gold adatom on rhenium (0001) by RPBE (remark: the same calculation in r2SCAN+rVV10 missed its lab check on barriers) → surface migration energy by the hopping mechanism, easiest direction 0.180 eV
decomposition of adsorbed C₆H₆ to an adsorbed CCHCHCHCHCH ring and an adsorbed hydrogen atom on Pt(111) by RPBE//rev-vdW-DF2 (remark: not checked against measurements) → energy of reaction with all species adsorbed separately 1.02 eV
Ni in Fm-3m, I migration by the interstitial mechanism, ferromagnetic, at rest I takes a site of Ni and pushes that atom out by RPBE + harmonic transition-state theory (remark: not checked against measurements; the lowest interstitial has a host atom off its site, which may take a high barrier to reach; in the undisturbed crystal it would dissolve less, bind to vacancies more strongly and perhaps move faster; the small cell strains the interstitial, raising its energy; the small cell strains the saddle, raising its energy; most of the impurity would be trapped at vacancies, so a measured diffusivity would be lower) → log10 of the diffusion coefficient in m²/s at 100 °C -17.1, log10 of the diffusion coefficient in m²/s at 400 °C -13.0, log10 of the diffusion coefficient in m²/s at 800 °C -11.1, Arrhenius activation energy E_a of diffusion at 400 °C 0.67 eV, log10 of the diffusion pre-exponential factor D_0 (m²/s) at 400 °C -8.0
amorphous In-Ga-Zn oxide (In:Ga:Zn = 2:1:2), In atom (bonded to 5 O; 2.98 Å from the defect) at interstitial H (charge -1; as a hydroxyl; nearest metals In at 2.6 Å, In at 2.7 Å, Ga at 2.7 Å, In at 2.8 Å and In at 3.0 Å) by r2SCAN (remark: not checked against measurements; a learned potential made the glass; it may ionize in a larger cell; metals trap two of the electrons, and in HSE06 such forms are almost never as stable as charge +1; includes a lasting rearrangement of the glass; without the cell's charged background, about 0.2 eV higher per unit of positive charge; with the core hole its sign may differ) → initial-state contribution to the In 1s binding energy shift from the average over In atoms in the defect-free film -0.14 eV, initial-state contribution to the In 1s binding energy shift, referenced to the same atom with no defect present 0.07 eV